At the r²SCAN level, a Ga atom (bonded to 4 O; 3.01 Å from the defect) at interstitial H (charge -1; as H on metal; nearest metals Ga at 1.6 Å, Ga at 2.1 Å, Ga at 2.5 Å, Ga at 3.0 Å and Ga at 3.7 Å) in non-crystalline Ga-Zn oxide of metal composition Ga:Zn = 5:1 (remark: such values missed their lab check; a learned potential made the glass; usually not the lowest form at this charge; includes a lasting rearrangement of the glass) shows a ⁷¹Ga quadrupolar coupling constant C_Q of 9.5 MHz and a quadrupole asymmetry parameter η of 0.84.
According to HSE06 on r²SCAN geometries, a Ga atom (bonded to 5 O; 3.50 Å from the defect) at interstitial H (charge -1; as H on metal; nearest metals Ga at 1.6 Å, In at 1.9 Å, Ga at 2.9 Å, In at 3.3 Å and Ga at 3.4 Å) in amorphous indium gallium zinc oxide with an atomic ratio of In:Ga:Zn = 2:3:1 (remark: such values missed their lab check; a learned potential made the glass; usually not the lowest form at this charge; includes a lasting rearrangement of the glass) has a ⁷¹Ga quadrupolar coupling constant C_Q of -31.6 MHz.
According to r²SCAN, a Ga atom (bonded to 4 O; 3.83 Å from the defect) at an O vacancy holding two H (charge +2; as one H on metal and a hydroxyl; the missing O was bonded to 1 Ga and 2 Zn; nearest metals Ga at 1.7 Å, Zn at 2.1 Å, Zn at 2.1 Å, Zn at 2.9 Å and Zn at 3.8 Å) in amorphous Ga-Zn oxide (Ga:Zn = 1:1) (remark: such values missed their lab check; a learned potential made the glass) has a ⁷¹Ga quadrupolar coupling constant C_Q of -13.8 MHz and a quadrupole asymmetry parameter η of 0.53.
According to r²SCAN, a Ga atom (bonded to 4 O at 1.81 to 1.86 Å) in non-crystalline In-Ga oxide of metal composition In:Ga = 1:5 (quenched, defect-free, sample ID 6) (remark: such values missed their lab check; a learned potential made the glass) has a ⁷¹Ga quadrupolar coupling constant C_Q of -16.9 MHz and a quadrupole asymmetry parameter η of 0.50.
At the HSE06 on r²SCAN geometries level, a Ga atom (neighbours O at 1.89, 1.93, 1.98, 1.99 and 2.00 Å; nearest metal Ga at 2.86 Å; 2.42 Å from the defect) at interstitial H (charge +1; as a hydroxyl; nearest metals Ga at 2.4 Å, In at 2.8 Å, Ga at 2.8 Å, Ga at 3.0 Å and In at 3.1 Å) in amorphous indium gallium zinc oxide with an atomic ratio of In:Ga:Zn = 1:4:1 (remark: such values missed their lab check; a learned potential made the glass) shows a ⁷¹Ga quadrupolar coupling constant C_Q of 12.4 MHz and a quadrupole asymmetry parameter η of 0.66.
According to LAK on r²SCAN geometries, a Ga atom (bonded to 4 O; 3.59 Å from the defect) at an O vacancy (charge 0; the missing O was bonded to 1 In and 2 Ga; nearest metals Ga at 1.4 Å, Ga at 1.5 Å, In at 3.3 Å, In at 3.4 Å and Ga at 3.5 Å) in amorphous indium gallium zinc oxide with an atomic ratio of In:Ga:Zn = 1:2:1 (remark: such values missed their lab check; a learned potential made the glass; includes a lasting rearrangement of the glass) has a ⁷¹Ga quadrupolar coupling constant C_Q of 22.7 MHz.